| Compound | Space group | System | Method | Result |
|---|---|---|---|---|
| TaTi2C | Fddd | spin polarization neglected | r2SCAN | density 8.21 g/cm³; E_coh per atom 6.65 eV/atom; density of states at the Fermi level 0.791 per eV per atom |
| Sc3AlN4 | P3m1 | - | r2SCAN | average volume per atom 11.3 Å^3/atom |
| GaVTi(10-13) surface | P63/mmc | - | PBEsol | E_surf 2.36 J m⁻² |
| RhCoAs(210) surface | Pnma | - | PBEsol | E_surf 1.46 J m⁻² |
| VZrGe2 | P4/nmm | - | r2SCAN | density 7.02 g/cm³; energy above the convex hull of competing phases 44 meV/atom; E_coh per atom 5.15 eV/atom; density of states at the Fermi level 0.31 per eV per atom |
| Mg3InN3 | P2/m | - | r2SCAN | density 4.06 g/cm³; energy above the convex hull of competing phases 48 meV/atom; E_coh per atom 3.77 eV/atom |
| Cu5Te2F | I-4c2 | - | r²SCAN+rVV10 | calculated electronic band gap 0.00 eV |
| BaI2 | P42/mnm | - | r2SCAN | net magnetic moment μ 0.00 Bohr magnetons per atom |